Computed values

α-Rh₂As, P substituting for As, 1 in 8 by GGA-PBEsol → N(E) within ~0.4 eV of EF 0.386 states/eV per atom